Crystal & Space group & Case & Functional & Remark & Result \\
\hline
Ag$_2$CuInSe$_4$ (100) & I$\bar{4}$2m, tetragonal & thickness t = 14.2 Å & PBEsol & - & E$_{surf}$ 0.33 J m-2 \\
GaIn$_2$Sr$_4$ & R$\bar{3}$m, rhombohedral & - & r²SCAN & - & ΔE$_f$ -0.40 eV per atom \\
BaTiH4 & R-3m & neutral Ba vacancy, 42-atom cell, from the pure elements & HSE06 & doubtful: it includes the strain energy of another functional's geometry & ΔE$_f$ -4.53 eV \\
GeRhSi$_2$Sr & I4mm, tetragonal & neutral strontium vacancy (V$_{Sr}$), 25-atom supercell & MGGAC & - & DOS near E$_F$ (about ±0.4 eV) 0.396 states/eV per atom \\
LaPdRuY & F$\bar{4}$3m, cubic & - & PBEsol & - & DOS near E$_F$ (about ±0.4 eV) 0.543 states/eV per atom \\
Sr2HgAsSb & Cmc2_1, no. 36 & (100) surface, 6.9 Å thick layer & sX-LDA & - & electron affinity χ 3.23 eV \\
Br$_3$SnTl & Cmcm, orthorhombic & chlorine dopant on a bromine site (Cl$_{Br}$) (4-fold site), 1 out of 18 & HSE06 & - & theoretical largest gap near E$_F$ 2.492 eV; theoretical energy gap between occupied and unoccupied states 2.492 eV \\
Ba2LaO3 & Immm & (001) surface, 11.5 Å film & PBEsol & - & workfunction 2.50 eV \\
Co$_2$HfSi$_4$TiZr$_2$ & C222, orthorhombic & - & r²SCAN & - & average distance from Ti to its 8 nearest neighbors 2.569 Å \\
Nb3Mo & P4/mmm & neutral Nb vacancy (next to 4 Mo and 4 Nb), 32-atom cell, Mo-rich & r²SCAN+rVV10 & - & ΔE$_f$ 3.59 eV \\
Au$_2$S$_4$SnSr (010) & I222, orthorhombic & thickness t = 11.4 Å & HSE06 & - & theoretical minimum direct band gap 2.226 eV \\
BiNa$_3$ (10$\bar{1}$0) & P$\bar{3}$c1, trigonal & thickness t = 13.5 Å & r²SCAN+D4 & - & electron affinity χ 3.32 eV \\
La$_2$MoO$_6$ & I4$_1$/acd, tetragonal & platinum dopant on a molybdenum site (Pt$_{Mo}$), 1 out of 4 & HSE06 & doubtful: it includes the strain energy of another functional's geometry & substitutional energy 10.06 eV \\
HfScTe$_4$ & P2/m, monoclinic & - & rVV10 & - & incompressibility 31 GPa \\
Ti8Al3Ga3 & C2/m & - & HSE06 & - & DOS near E$_F$ (about ±0.4 eV) 0.396 states/eV per atom; excess enthalpy over a mechanical mixture of P6/mmm Ti$_4$Al$_3$ and P6/mmm Ti$_4$Ga$_3$ -9.910 meV per atom \\
Mg3RhAg & C2/c & Cd substituting for Mg (next to 2 Ag, 9 Mg and 3 Rh), 1 in 18 & PBEsol & - & DOS near E$_F$ (about ±0.4 eV) 0.389 states/eV per atom \\